Calculated properties

Ti₄CoPd (space group P4/mmm, tetragonal)
functional: PBEsol
theoretical band gap: 0.00 eV

Cs₂ZrCl₄Br₂(110) slab (space group C2/m, monoclinic), 12.7-Å-thick slab
functional: HSEsol
electron affinity: 2.39 eV